Calculations on Al2BiLaO6 in No. 155 (+1.5% biaxial strain in the (0001) plane) with PBE yield an electron effective mass m* of 0.33 m_0.
With PBEsol, we obtain for AsMg2RbSe in No. 119 (-1.5% biaxial strain in the (001) plane, other dimensions held) (remark: without LO-TO splitting) a highest phonon wavenumber at q = 0 (without LO–TO splitting) of 326 cm^-1.